## Q³ α-cristobalite SiO₂(101) surface (4.9 SiOH nm⁻²), band of the symmetric Mo-Cl stretch of Cl bonded to Mo (mixed with the Mo-S stretch of SH bonded to Mo; one mode per cell) at the reacting site after the step O-MoCl4* + H2S → O-MoCl3(SH)* + HCl (earlier: MoCl5 binds at O-H and loses Cl as HCl), simulation cell of 1.6 nm²
PBEsol results
remark: such values missed their lab check in r2SCAN+rVV10; the product may have lower forms
harmonic frequency: 397 1/cm